First-principles data

CuCoAl2(110) slab (space group P4/mmm), slab thickness = 8.0 Å
functional: RPBE
density of states within about 0.2 eV of the Fermi energy: 0.540 states/eV per atom